Computed values

Task: estimate the r2SCAN+rVV10 result for a 3-atom W cluster on bare rutile TiO2(110) (lowest flat-lying form) (remark: depends on the slab's thickness).
Answer: shortest W-W bond length in the cluster 2.38 angstrom, nearest-neighbour distance to surface O 1.97 angstrom, cluster net charge from Bader analysis 1.81 e, net Hirshfeld spin moment of the cluster 0.4 μB and cluster–support adhesion energy, E_adh (gas-phase cluster fixed in the adsorbed geometry as reference, positive for binding) 7.97 eV